Simulation summary

Task: estimate the binary-encounter-Bethe (BEB) theory on Hartree-Fock orbitals with an ωB97M-V threshold result for gaseous In(SiH3)2 (name: bis(silyl)indium) (remark: not checked against measurements).
Answer: total electron ionization cross section at 50 eV 13.5 Å², total electron ionization cross section at 70 eV 13.5 Å², total electron ionization cross section at 100 eV 12.6 Å², total electron ionization cross section at 200 eV 9.46 Å², total electron ionization cross section at 500 eV 5.43 Å² and total electron ionization cross section at 1000 eV 3.28 Å²